compound & symmetry & case & theory & result \\
\hline
SrCaRu2O6 & I-42m & +3% biaxial strain in the (001) plane, other dimensions held & PBEsol & average nearest-neighbor distance ⟨dNN⟩ 2.097 Å; d_min(Ru–first shell) 1.968 Å; distance from Ru to its farthest first-shell neighbor 2.025 Å \\
Se1 Te1 V1 & - & two-dimensional crystal & PBE & average nearest-neighbor distance ⟨dNN⟩ 2.575 Å; out-of-plane distance between the outermost atoms 3.534 Å; unit-cell edge length a 3.462 Å; cell parameter along the b axis 6.002 Å; ⟨d⟩ from the V site to its 6 NNs 2.614 Å \\
Fe5 Ge2 Hf1 Sn2 & Cm, no. 8 & under biaxial strain of +3% in the (100) plane, other dimensions fixed & PBE & average nearest-neighbor distance ⟨dNN⟩ 2.588 Å; d_min(Ge–first shell) 2.573 Å; distance from Ge to its farthest first-shell neighbor 3.139 Å \\
Ga1 N3 Sc1 Y1 & Cm, no. 8 & under biaxial strain of -3% in the (001) plane, other dimensions fixed & PBEsol & average nearest-neighbor distance ⟨dNN⟩ 2.125 Å; d_min(Ga–first shell) 2.011 Å; distance from Ga to its farthest first-shell neighbor 2.313 Å \\